First-principles data

[r²SCAN+rVV10] bare Cu(111), surface Cu atom (bonded to 9 Cu, and to Si of the adsorbate; level with the adsorbate-free surface's top heavy atom; one of 3 alike) beside reacted SiCl2 (split into ClSi (on Cu) and Cl (on Cu)), coverage 1.14 per nm² (remark: other products may be lower): shortest bond length Cu-Cu = 2.47 Å, longest bond length Cu-Cu = 2.65 Å, bond length Cu-Si (to the adsorbate) = 2.25 Å